Compound	Symmetry	System	Functional	Remark	Result
reaction Al(CH3)2(Cp)* → Al(CH3)2* + (Cp)* on Al/Sc-terminated Al3Sc(111)	-	-	harmonic transition-state theory on r2SCAN+rVV10//rev-vdW-DF2	the same calculation in rev-vdW-DF2 missed its lab check on barriers	log10 of the rate constant of the forward reaction in s⁻¹ at 200 °C 10.5; log10 of the rate constant of the forward reaction in s⁻¹ at 300 °C 10.9; log10 of the rate constant of the forward reaction in s⁻¹ at 400 °C 11.2; log10 of the reverse rate constant in s⁻¹ at 300 °C, per site at unit coverages 1.8; log10 of the probability of reaction per surface impingement from the gas at 300 °C 0.0
ZnInGaO₄ (indium gallium zinc oxide)	R3m	Au-on-In substitution (AuIn), ordered cell, q = +2, no phonon-electron scattering, n_def = 1e20 cm⁻³, isotropic average	PBEsol (partly with r2SCAN force constants) + T-matrix and Boltzmann transport	the same calculation in r2SCAN missed its lab check on dopants that give free carriers; the defect's scattering is probably a little low; the change in the bonds probably reaches beyond the atoms calculated; the real, disordered material conducts heat much less well	lattice contribution to the thermal conductivity at 200 K 31.5 W/m-K; lattice contribution to the thermal conductivity at 400 K 14.2 W/m-K; lattice contribution to the thermal conductivity at 600 K 9.20 W/m-K
GaN(0001) with H background coverage around the reaction site	-	reaction GaCH3(g) + NH2* → NH(GaH(CH3))* (insertion in a surface bond) at a surface Ga atom, H on 3 of every 4 surface atoms, including a neighbouring Ga, 1.05 nm² slab cell	RPBE//r2SCAN+rVV10	not checked against measurements; the surface rearranged as it relaxed	ΔE_ads before reaction (negative if bound) -2.09 eV; product energy referenced to the separated reactants -1.21 eV
TiAl (titanium aluminide)	P4/mmm	interstitial B atom (Bᵢ), in equilibrium with B₂H₆ and H₂ at 1 bar each, compound phases excluded	r2SCAN	not checked against measurements; run without spin, though r2SCAN would give the crystal moments; beyond the dilute limit, so only a formal value	log₁₀ solubility of B (B/host atomic ratio) at 100 °C 4.5; log₁₀ solubility of B (B/host atomic ratio) at 400 °C 4.6; log₁₀ solubility of B (B/host atomic ratio) at 800 °C 4.8
amorphous hydrogenated silicon nitride (SiN:H) with 20 atomic percent hydrogen (simulation cell Si₄₄N₆₂H₂₆)	-	one N2 molecule, at one cell's bottleneck, in a ring of 6 Si and 6 N atoms, centred 1.52 Å from the nearest atom of the undisturbed glass, closest contact N to H 2.03 Å, at the transition state	r2SCAN+rVV10	the glass is a bond-switching model; for the intact gas, which may also react with the glass	total Bader charge of the molecule -0.16 e; molecular bond length d 1.117 Å; maximum host-atom displacement 2.72 Å; E_strain (glass) 1.25 eV
bilayer of α-In2Se3-type Ga2S3 (fourfold side up) on α-In2Se3-type Ga2S3 (fourfold side down) in AbBcA BcAaB stacking	-	stacking written from the bottom layer up, anion sites capitalized	optB86b-vdW	not checked against measurements	interlayer C-mode frequency (rigid-layer approximation) 17.4 cm⁻¹; interlayer breathing mode of rigid layers 28.1 cm⁻¹
N-decorated O vacancy near the interface of amorphous HfO₂ on amorphous InGaZn₄O₇	-	distance from interface 1 into the amorphous InGaZn₄O₇: 6.7 Å	HSE06	one site in one model; a lower structure may be missing; not checked against measurements	binding energy Eb referenced to an isolated N atom, positive for a bound state, for the Fermi level at the conduction band minimum of amorphous InGaZn₄O₇ 3.87 eV
aqueous cleavage of the Si-O bond of Si(CH3)(OH)2-OSiH3 (a cluster model of a low-k organosilicate) by water (helped by NH4⁺)	-	3 extra explicit H2O, [etchant] = 1 M, associative pathway	r2SCAN-D4/SMD//B3LYP-D4	this method missed its lab check	Gibbs free energy of the reactant complex relative to the separated reactants at 25 °C 13.0 kJ/mol; Gibbs free energy of the first transition state (Si-O bond formation and 2 H transfers) relative to the separated reactants at 25 °C 93.9 kJ/mol; ΔG of the adduct intermediate with respect to the separate reactants at 25 °C 93.7 kJ/mol; Gibbs energy change from the separated reactants to transition state 2 (Si–O bond scission accompanied by 2 hydrogen transfers) at 25 °C 94.2 kJ/mol; G_rel of the product complex (25 °C, reference: infinitely separated reactants) 28.9 kJ/mol
the reaction CH3CH2CH2CH3* → CH3CH2CH2CH2* + H* on Si-terminated Mo3Si(110)	-	-	harmonic transition-state theory on RPBE//rev-vdW-DF2	the barrier may be too low, as DFT didn't follow the whole path	log10 of the reverse rate constant in s⁻¹ at 300 °C, per site at unit coverages 5.2; log10 of the probability of reaction per surface impingement from the gas at 300 °C -17.4
zinc-blende ZnS	-	Cl–vacancy pair moving on the S sublattice, path: the lowest for long-range travel, charge +1	PBEsol	a rival form or path lies close; not checked against measurements	migration volume (positive if pressure raises the barrier) 30.7 Å³; strain derivative of the migration barrier for biaxial strain in the (001) plane (tensile positive), minimum over orientations -146 meV/%; dE_m/dε for in-plane biaxial strain, (001) plane (ε > 0 in tension, max. over orientations) -79 meV/%; smallest signed change in migration barrier per unit tensile strain over all orientations, uniaxial stress along [110] -125 meV/%; upper limit over orientations of the slope of hopping barrier versus tensile strain, uniaxial loading along [110] -24 meV/%
Ge(111) surface with H termination	-	reaction SiH2(g) + H* → SiH3* (insertion in a surface bond) at a surface Ge atom, 1.25 nm² supercell	r2SCAN+rVV10	-	new Si-Ge bond length in the product 2.38 Å; new Si-H bond length in the product 1.49 Å
a-HfO₂ slab with 6.7 surface OH per nm²	-	reaction [C4H4N]* + HfCp(NMe2)3 → NMe2* + [C4H4N]Hf(C5H5)(NMe2)2 (HfCp(NMe2)3 = (cyclopentadienyl)tris(dimethylamido)hafnium) at a full inhibitor layer of pyrrole (bound by pyrrole + OH* → C4H4N* + H2O; 3.3 per nm²), less one molecule per cell,, surface cell area 1.19 nm²	rev-vdW-DF2//r2SCAN+rVV10	not checked against measurements; from a constrained structure, not a true saddle; one patch of a glass that a learned potential made	transition-state level, with the zero of energy at the separated reactants 0.08 eV; activation barrier from the adsorbed state 1.31 eV
gaseous Ir(C2H4)(CO)	-	name: carbonyl(ethylene)iridium	binary-encounter-Bethe (BEB) theory on Hartree-Fock orbitals with an ωB97M-V threshold	not checked against measurements; Hartree-Fock's electronic state may differ from DFT's	total electron-impact ionization cross section Q_ion(50 eV) 13.3 Å²; total electron-impact ionization cross section Q_ion(70 eV) 14.1 Å²; total electron-impact ionization cross section Q_ion(100 eV) 13.8 Å²; total electron-impact ionization cross section Q_ion(200 eV) 11.2 Å²; total electron-impact ionization cross section Q_ion(500 eV) 6.70 Å²; total electron-impact ionization cross section Q_ion(1000 eV) 4.10 Å²
enol Hacac on the unpassivated cobalt (0001) surface	-	non-dissociative adsorption, θ = 1.19 nm⁻²	r2SCAN+rVV10	-	d_min(C_ads-Co_surf) 1.97 Å; d_min(O_ads-Co_surf) 2.06 Å; maximum change in C–O bond length upon adsorption 0.106 Å; largest change in C–C bond distance upon adsorption 0.090 Å; maximum change in O–H bond length upon adsorption -0.065 Å
polar orthorhombic (Pca21) ZrO₂ with Ti on 6.25% of the cation sites	-	(001) film, -2% biaxial strain, Zr₃₀Ti₂O₆₄ SQS cell, homogeneous polarization switching via the tetragonal phase	r2SCAN+rVV10	not checked against measurements	ferroelectric switching energy barrier 46.6 meV per formula unit; total energy change on polarization reversal with the dopant configuration frozen 2.6 meV per formula unit; spontaneous polarization Ps (half the switched charge along c) 61.4 μC/cm2
disordered RuO₂ layer on Ru(0001), with 3.8 OH per nm² (a model of ruthenium's native oxide)	-	butylphosphonic acid adsorbed, surface cell area 1.57 nm²	RPBE//r2SCAN+rVV10	not checked against measurements; a lower, reacted state exists; its electronic state is in doubt; one patch of a glass that a learned potential made	molecular ΔE_ads (negative for binding) -0.27 eV
W (tungsten)	Im3̄m	Cl–vacancy complex, Cl coordinated by 9 W, vacancy formation energy included, Cl referenced to gas-phase Cl₂	r2SCAN+rVV10 on rescaled r2SCAN geometries	not checked against measurements	heat of solution without zero-point correction 4.36 eV; ΔE_sol (with r2SCAN ZPE correction) 4.38 eV
an O vacancy holding one H in amorphous In-Zn oxide (In:Zn = 1:2)	-	charge +1, with H bonded to Zn at 1.74 Å, In at 1.95 Å, and 2.56 Å from the nearest O	r2SCAN	a learned potential made the glass; this method's wavenumbers just missed their lab check	highest harmonic vibrational frequency of H 1390 cm⁻¹; Bader charge of H -0.48 e
Y-doped ferroelectric ZrO₂ (Pca21, 6.25% cation substitution, 1.56% of O sites vacant for charge compensation) with dopants filling adjacent (001) cation planes one after another	-	σ = 0, Zr₃₀Y₂O₆₃ cell, lowest unconstrained +P → −P path found for 32 f.u.	r2SCAN+rVV10	-	volume per cation site at the transition state 34.13 Å³; calculated VBM–CBM gap (at the transition state) 4.35 eV
alpha-cristobalite SiO₂ (101) surface, single silanol coverage 4.9 /nm²	-	reaction O-WF5* + NH3 → O-WF4(NH2)* + HF (co-reactant's ligand exchange; following O-H* + WF6 → O-WF5* + HF; the grafted W is bonded to one O of the surface), 1.63 nm² supercell	RPBE//r2SCAN+rVV10	not checked against measurements; other bonds change too	net reaction energy including product desorption, from separated reactants to separated products 0.65 eV
the reaction Ir(acac)(CO)2* → Ir(CH3C(O)CC(CH3)O)(CO)2* + H* on Ir(111) precovered with 7.4 O per nm²	-	1.61 nm² cell, acac: acetylacetonate	RPBE//rev-vdW-DF2	the reactant is unbound in this method, so this means little	forward activation barrier from the adsorbed reactant 1.84 eV
N on O's site in amorphous In-Ga-Zn oxide (In:Ga:Zn = 1:1:4)	-	at an O site originally bonded to Ga at 1.82 Å, Zn at 1.90 Å, Zn at 1.94 Å, Fermi level at the conduction band minimum, against ½N2 and ½O2	HSE06	a learned potential made the glass; not checked against measurements, and a related check on crystals missed; one site in one model	ΔEf (charge +1) 5.40 eV; ΔEf (charge -1) 3.98 eV
a 5-layer stack of InSe in AbbA BccB AbbA BccB AbbA stacking	-	sites lettered from the bottom, anions in capitals	r2SCAN+rVV10	not checked against measurements	valence band edge vs. the vacuum level above the top surface (at 0.07 of the way along Γ→K) -5.674 eV; fraction of the VBM probability density in layer 1 from the bottom 10 %; fraction of the VBM probability density in layer 2 from the bottom 24 %; fraction of the VBM probability density in layer 3 from the bottom 32 %; fraction of the VBM probability density in layer 4 from the bottom 24 %; fraction of the VBM probability density in layer 5 from the bottom 10 %
O vacancy in an Mo(110)/amorphous SiO₂/Mo(110) stack with 1.8 more O per nm²	-	interface 1, a-SiO₂ side, 8.1 Å from the electrode's surface plane, site bonded to 2 Si, 8.9×10¹³ /cm²	HSE06	one site in one model	charge state at the electrode Fermi level 0.00 e; Bader electrons gained by the electrode from the defect 0.01; d_min(Si–Si) across the vacancy 2.44 Å
an isolated pair of neutral Cu and La atoms	-	lowest electronic state found, relative to the separate atoms	scalar-relativistic r2SCAN	not checked against measurements; r2SCAN's free La atom has a configuration that isn't the lowest in CCSD(T)	interaction energy at a separation of 1 Å 151.8 eV; interaction energy at a separation of 1.1 Å 93.34 eV; interaction energy at a separation of 1.2 Å 58.38 eV; interaction energy at a separation of 1.3 Å 36.63 eV; interaction energy at a separation of 1.4 Å 22.72 eV; interaction energy at a separation of 1.5 Å 13.74 eV
ordered Sc₀.₁₂₅Al₀.₈₇₅N	Cm	interstitial As atom (Asᵢ), chemically ordered alloy, elemental reservoirs (Δμi = 0 for all species)	HSE06	a lower state may be missing; the guest may have taken a host atom's site; not checked against measurements	E_form at the VBM (q = -3) 20.03 eV
amorphous multicomponent oxide with In, Ga and Zn cations in a mole ratio of 3:1:2	-	Ga atom (bonded to 4 O; 3.26 Å from the defect) at interstitial H (charge -1; as H on metal; nearest metals Zn at 1.8 Å, In at 1.9 Å, In at 2.8 Å, Zn at 3.1 Å and Ga at 3.3 Å)	HSE06 on r2SCAN geometries	such values missed their lab check; a learned potential made the glass; usually not the lowest form at this charge; the sign means little, as η is near 1	NQCC C_Q for Ga-71 14.4 MHz
aqueous cleavage of the In-N bond of [In(OH)3-NH2]⁻ (a cluster model of InN in an alkali) by water	-	hydrolyzed in pure water, 3 more waters included explicitly	r2SCAN-D4/SMD//B3LYP-D4	this method missed its lab check; the change with temperature is unreliable; the metal has fewer neighbors than in many solids, so may react far more easily than its film; the metal may hold too few waters; ωB97M-V's barriers on metals are below measured ones	log10 k (Eyring, per bond, k in s⁻¹, 80 °C, pure water) 8.2; log10 k (Eyring, per bond, k in s⁻¹, 160 °C, pure water) 9.2
reaction Co(acac)3* → Co(acac)2* + acac* on Si-terminated CoSi2(111)	-	acac: acetylacetonate	RPBE//rev-vdW-DF2	DFT didn't follow the whole path	saddle-point energy with respect to the gaseous reactant 1.59 eV
gaseous tricarbonyl(2,3-dimethylbutadiene)ruthenium (Ru(dmbd)(CO)3)	-	C atom (bonded to 3 C and Ru; one of 2 alike), free molecule	HSE06 ΔSCF on r2SCAN+rVV10 geometries	its lab check passed, but lacked some of these elements	C 1s BE (vs. E_vac, one-point calibration to experiment) 291.07 eV; C 1s core-level shift with respect to C bound to 4 H atoms in gaseous CH₄ 0.23 eV
the aqueous cleavage of the W-O bond of WO2(OH)-OWO2OH (a cluster model of WO3) by HCl	-	3 further explicit waters, etchant at 1 mol/L, its parts already together, a path on which the metal first binds the new group	r2SCAN-D4/SMD//B3LYP-D4	this method missed its lab check; the change with temperature is unreliable; rough, as its top isn't a saddle; the metal has fewer neighbors than in many solids, so may react far more easily than its film; the metal may hold too few waters; ωB97M-V's barriers on metals are below measured ones; forms with a further bridge, which can be much lower, were left out	log10(k_Eyring/s⁻¹) per bond at 80 °C with 1 mol/L pre-associated etchant 6.8
the gas-phase dissociation Rh(MeCp)(CO) → Rh(MeCp) + CO	-	-	r2SCAN-D4//ωB97X-D3(BJ)	not checked against measurements; a ground state's spin is unsure	0 K bond dissociation energy 2.43 eV